* B2AsP in Pmn21: PBEsol, with HSE06's band energies percentage of n-type resistivity due to acoustic-phonon scattering, rounded to the nearest 5% 45 %, electron momentum relaxation time 300 fs, μ_e (best axis, full e–ph matrix elements) 2200 cm² V⁻¹ s⁻¹, thermopower magnitude at an electron density of 10¹⁸ cm⁻³ from the same model 430 μV K⁻¹, conduction-band density-of-states mass from the HSE06 band structure 0.77 m_e, density-of-states-mass-weighted electron mobility 1200 cm² V⁻¹ s⁻¹